First-principles data

HSE06 ΔSCF on r2SCAN+rVV10 geometries run on SiO2 (amorphous, 4.1 surface OH per nm²), Si atom (in a molecule with no bond to the surface; bonded to 4 I) of intact adsorbed SiI4, θ = 0.69 nm⁻² (remark: not checked against measurements; one small patch, and a learned potential made the glass; the surface is metastable, as it has a lower form) finished: Si 2p3/2 BE shift from Si with 4 bonded I neighbors in SiI4 vapor = -0.70 eV
r2SCAN+rVV10 run on vacancy-compensated Y-doped Pca2₁ HfO2, Y on 6.25% of cation sites and vacancies on 1.56% of O sites, (111) layer under equibiaxial strain of +3%, one Hf30Y2O63 special quasi-random cell, domain-wall-free switching through Pbcm with oxygen displaced across the cation layers finished: mean anion–cation relative displacement = 0.804 Å, path-averaged dynamical charge of the anion = -2.03 e
optB88-vdW on rev-vdW-DF2 geometries run on pristine RuO2(110), ordered monolayer of the amine C18H39N (R-NH2 → RNH2*, R = octadecyl), areal density 2.55 nm⁻², 1-molecule supercell (remark: this kind of calculation missed its lab check; r2SCAN+rVV10's magnetism here may be an artefact; such changes were mostly too negative; noisy by about 0.05 eV; without spin, though the layer may be magnetic) finished: WF shift vs. uncoated substrate = -1.79 eV
rev-vdW-DF2 on r2SCAN+rVV10 geometries run on lone Mg atom on a substrate-free pristine InSe single layer (remark: the same calculation in r2SCAN+rVV10 missed its lab check; may not be converged; a lower state that displaces an atom of the sheet isn't counted) finished: binding strength at the deepest site, measured from the isolated atom (positive if bound) = 0.27 eV
RPBE//r2SCAN+rVV10 run on otherwise H-covered Ge(001)-2×1, reaction SnH3* + H* → SnH2* + H2(g) (elimination from an adsorbed fragment; the group's H leaves with the other site's H) at the two atoms of one dimer (Ge-SnH3 and Ge-H), 2.56 nm² cell (remark: not checked against measurements; the path's product lies well above the lowest) finished: reaction energy including product desorption = 1.31 eV, pre-desorption reaction energy (to adsorbed products) = 1.25 eV, E_des (product) = 0.06 eV
HSE06 run on bilayer of a-ZrO2 on top of a-Al2O3, Zr atom (bonded to 7 O at 2.08 to 2.23 Å; 2.2 Å from the defect's centre; 4.0 Å into the amorphous ZrO2 from the interface) at an O vacancy (charge +2; 4.1 Å into the amorphous ZrO2 from the interface) in a stack (remark: one small model of the interface; includes a wider rearrangement of the stack) finished: net charge on Zr from ground-state IAO population analysis = 1.63 e
PBEsol run on cubic Al (space group Fm-3m), random substitution of aluminum by niobium, concentration of 12.0 per 100 host sites finished: minimum Nb–Nb nearest-neighbor distance = 2.78 Å, shortest Nb–Al distance = 2.71 Å, minimum Al–Al nearest-neighbor distance = 2.69 Å
PBEsol ΔSCF on r2SCAN+rVV10 geometries run on clean monoclinic HfO2(-111) surface, N atom (bonded to 2 C and Si, and to Hf of the surface) of intact adsorbed SiH3(NiPr2), θ = 0.76 nm⁻² (remark: not checked against measurements; at best metastable, as a reacted form is lower) finished: N 1s photoelectron binding-energy shift ΔEb, taking N bonded to 2 C and Si in gaseous SiH3(NiPr2) as zero = -0.33 eV